single-layer NbOCl2 with the NbOI2-type structure, biaxial strain ε = +1%, relaxation started from a polar configuration by DFT (LDA) (remark: not checked against measurements) => calculated E_gap 0.73 eV
PtSi (space group Pnma), free-standing 0.84 nm thick (100) film, 12 atomic layers, both faces Si-terminated and cut 0.96 Å above the next Pt layer, 300 K, current along [010] by RPBE on rescaled r2SCAN geometries (remark: not checked against measurements) => ballistic conductance per unit width at E − E_F = -0.2 eV 6.07 G₀/nm, ballistic conductance per unit width at E − E_F = -0.1 eV 5.87 G₀/nm, ballistic conductance per unit width at E − E_F = +0.1 eV 5.39 G₀/nm, ballistic conductance per unit width at E − E_F = +0.2 eV 4.70 G₀/nm
fluorite CeO2, ruthenium interstitial defect, under the most favourable growth conditions for the dopant, Δμ_Ru = 0 eV relative to the elemental phase by r2SCAN with HSE06 band edges (remark: a lower state may be missing; not checked against measurements) => E_form at the VBM (q = +3) -4.37 eV, E_form at the VBM (q = +2) -2.16 eV
pristine TiN(100), ordered monolayer of the alkyne C14H26 (R-C≡CH → RCC* + ½ H2, R = dodecyl) by optB88-vdW on rev-vdW-DF2 geometries (remark: this kind of calculation missed its lab check) => grafting density giving the lowest per-molecule energy (of 3.2, 3.74 and 4.48) 3.20 molecules/nm²
bare Cu(111) surface, isopropoxodimethylaluminium adsorbed, simulation cell cross-section 0.88 nm² by transition-state theory on r2SCAN+rVV10 => Arrhenius parameter E_a of molecular desorption at 250 °C 1.51 eV, log₁₀ of the Arrhenius prefactor for desorption of the intact molecule, in s⁻¹, at 250 °C 18.3, log10 of the molecular desorption rate constant in s⁻¹ at 150 °C 0.4, log10 of the molecular desorption rate constant in s⁻¹ at 250 °C 3.8, log10 of the molecular desorption rate constant in s⁻¹ at 350 °C 6.1, log10 of the molecular desorption rate constant in s⁻¹ at 450 °C 7.8
180° ferroelectric domain wall parallel to (010) in the polar orthorhombic (Pca2_1) phase of Hf0.5Zr0.5O2, with the tetragonal pattern reversed and the polar layers in register, which is locally Pbca, cations ordered in planes that alternate along c, at +1% biaxial strain across the polar axis by DFT (r2SCAN) (remark: not checked against measurements) => domain wall formation energy (DWE) 5.1 mJ/m², domain-wall migration barrier for a one-step move of the whole wall, oxygen crossing the cation plane 229.0 mJ/m², change in P across the wall, with O moving through the cation plane 140.5 μC/cm2
O adatom on a freestanding 1T-phase SnS2 monolayer by dielectric-dependent range-separated hybrid r2SCAN => thermodynamically stable charge state with the Fermi level at mid-gap 0.00 e, upper limit of the stable charge-state range 2 e, lower limit of the stable charge-state range 0.00 e
gas-phase reaction SeMe(CF3) → SeMe + CF3 by ωB97M(2)//PBE0-D3(BJ) => enthalpy of bond dissociation at 298 K 275.5 kJ mol⁻¹
amorphous In-Ga oxide (In:Ga = 1:2), O atom (neighbours Ga at 1.88 Å (which has 4 O), Ga at 2.08 Å (5 O), In at 2.22 Å (5 O), In at 2.35 Å (6 O); 2.41 Å from the defect) at an O vacancy (charge +1; the missing O was bonded to 1 In and 2 Ga; nearest metals Ga at 1.5 Å, Ga at 1.9 Å, In at 2.4 Å, Ga at 3.5 Å and Ga at 3.5 Å) by LAK on r2SCAN geometries (remark: not checked against measurements; a learned potential made the glass; this form is never the stable one in HSE06) => A_iso(¹⁷O) -43.5 MHz, smallest-magnitude principal value of the ¹⁷O hyperfine tensor -30.6 MHz, principal ¹⁷O HFCC (middle in magnitude) -30.8 MHz, ¹⁷O hyperfine tensor eigenvalue of greatest magnitude -69.1 MHz
InGaZnO4 (amorphous), O atom (bonded to 1 In, 1 Ga and 2 Zn; 2.68 Å from the defect) at interstitial H (charge -1; as H on metal; nearest metals Zn at 1.7 Å, In at 1.9 Å, Zn at 2.4 Å, In at 3.1 Å and Ga at 3.5 Å) by LAK on r2SCAN geometries (remark: such values missed their lab check; a learned potential made the glass; usually not the lowest form at this charge) => electric quadrupole coupling constant C_Q of the O-17 nucleus -1.85 MHz
splitting of the Si–O linkage of Si(OSiH3)2(NH2)-OSiH3 (a molecular model of silicon oxynitride) by the OH⁻ anion in aqueous media, extra explicit waters: 3, etchant: 1 M, mechanism: associative by B3LYP-D4/C-PCM (remark: this method missed its lab check) => Gibbs free energy increase at 25 °C between the two points that define the ωB97M-V barrier 58.4 kJ mol⁻¹
fluorinated wurtzite ZnO(10-10), with 11.9 F per nm², surface Zn atom (bonded to 3 O and F; 2.6 Å below the surface's top heavy atom; one of 4 alike) by r2SCAN on r2SCAN+rVV10 geometries (remark: the surface is metastable, as it has a lower form) => ground-state QTAIM charge of Zn 1.29 e, QTAIM charge of Zn in the presence of the core hole, including the hole's charge 1.89 e